Calculated properties

Task: estimate the r²SCAN result for the substitutional Cu-P pair (both on Mo sites) in molybdenum (Mo) (space group Im-3m) (108-site supercell, pair separation 4.45 Å, lattice-site separation 4.46 Å, 2 common host neighbors).
Answer: shortest P-Mo distance 2.72 Å and displacement of P off the lattice site 0.00 Å